DFT results

We ran r2SCAN on CaYPd2 (Fm-3m) and found that its closest Ca–Pd contact distance is 3.02 Å and its closest Y–Pd contact distance is 3.02 Å.

When La$_3$SbAs$_2$ (Immm) is calculated with r2SCAN+rVV10, the Fermi-level density of states is 0.048 per eV per atom.